formula  case  functional  remark  EB(Zn 2p3/2) (adsorbate-free surface E_vac = 0, calibrated to one experimental line) [eV]
clean wurtzite ZnO(10-10)  surface Zn atom (bonded to H and 2 O; 0.3 Å above the adsorbate-free surface's top heavy atom) beside reacted SiH4 (split into SiH3 (on O) and H (on Zn)), θ = 0.75 nm⁻²  HSE06 ΔSCF on r²SCAN+rVV10 geometries  its lab check passed, but had no case like this; its calibration, in a metal, may not carry over; other products may be lower  1026.65